DFT (PBEsol) run on FeB-type hafnium monosilicide (Pnma), (100)-oriented surface, film 3.4 angstroms in thickness finished: calculated Eg = 0.00 eV
HSEsol run on Hf2Si3C5 (P3m1), P_{C} defect (site 5 of 5), site fraction 1/15 (remark: doubtful) finished: net spin magnetisation per cell = 0.111 μ_B, largest local spin magnetic moment μ_spin = 0.026 μ_B
PBE0 run on Cd3SSe2 (Cm), neutral Cd vacancy (site 4 of 6), 36-atom cell finished: calculated max. energy gap near EF = 1.311 eV, largest local spin magnetic moment μ_spin = 0.298 μ_B
DFT-LDA run on YInN2 (P4/mmm), (110)-oriented surface, film 4.8 angstroms in thickness (remark: doubtful) finished: mean density of states in a window of roughly ±0.2 eV centred on EF = 0.104 states/eV per atom